Computed values

With r2SCAN, we obtain for BaPtH4 [Immm, orthorhombic] a m*_DOS (electrons) of 0.60 mₑ, a CB effective density of states at room temperature of 1.2e+19 cm⁻³, an energy offset of the second conduction band from the first of 2.55 eV, a hole effective mass mp* of 0.82 mₑ, a hole DOS effective mass of 0.87 mₑ and an effective density of states for holes at room temperature of 2e+19 cm⁻³.

With r2SCAN+U, we obtain for Cs3PuO4(OH)2·H2O [P21/c] a theoretical energy gap of 2.55 eV.

With r2SCAN, we obtain for MnNiPtAl [I-4m2] a mean atomic volume of 13.4 Å³/atom.

Calculations on V5Fe6Ga [Immm] with r2SCAN yield a number of electrons in occupied 3d states per V atom of 3.9, a vanadium 3d band centre (filled states only, Fermi level at zero) of -2.43 eV, a number of electrons in occupied 3d states per Fe atom of 6.7, an iron 3d band centre (filled states only, Fermi level at zero) of -2.99 eV, a number of electrons in occupied 4s states per Ga atom of 1.3 and a gallium 4s band centre (filled states only, Fermi level at zero) of -7.74 eV.

With r2SCAN+U, we obtain for Sr3Mo2O7 [Immm] a maximum spin moment within an atomic sphere of 1.01 μ_B.

With r2SCAN, we obtain for NbWNi14 [P4/mmm, tetragonal] a Drude plasma energy ħΩ_p of 2.39 eV, a root mean square (RMS) electron velocity on the Fermi surface of 1.60 ×10⁵ m/s, a ρλ of 18.6 ×10⁻¹⁶ Ω m², a lowest plasma frequency ωp of 1.81 eV, a ħω_p (max) of 2.64 eV and an electrical resistivity times electron mean free path (ρ·λ) for transport along the best axis of 16.5 ×10⁻¹⁶ Ω m².

Calculations on MgCd3Te4 [Amm2] with r2SCAN+rVV10 yield a single-crystal elastic constant C44 of 19.1 GPa, a single-crystal elastic constant C55 of 19.1 GPa and a single-crystal elastic constant C66 of 7.9 GPa.

With r2SCAN, we obtain for InTiS2 [C2/m, monoclinic] a number of electrons in occupied 5s states per In atom of 1.5, an indium 5s band centre (filled states only, Fermi level at zero) of -4.27 eV, a number of electrons in occupied 5p states per In atom of 1.3, a number of electrons in occupied 3d states per Ti atom of 2.7, a titanium 3d band centre (filled states only, Fermi level at zero) of -3.50 eV and a number of electrons in occupied 3p states per S atom of 4.6.